According to DFT (r2SCAN), caesium uranyl chloride (C2/m) (+2.25% biaxial strain in the (001) plane) (remark: doubtful: two programs disagree under PBEsol) has a shortest U nearest-neighbour distance of 1.779 Å and a maximum distance from U to its first-shell neighbors of 1.779 Å.